- unsupported (101) nanosheet comprising 6 cationic layers of t-ZrO2 (P42/nmc), indexed on a 3.6 × 3.6 × 5.2 Å cell, bare, doped with 1 Ca for Zr and 1 O vacancy per 45 Å² cell, dopants in the outermost cation layer: r²SCAN+rVV10 (remark: not checked against measurements) effective coordination number averaged over Ca sites 6.6, average Ca–ligand distance in the first coordination shell 2.408 Å, ⟨q_Bader⟩ of Ca 1.62 e, separation of the closest Ca–V_O pair 4.04 Å, avg. bond-vector change (far from dopants) 0.03 Å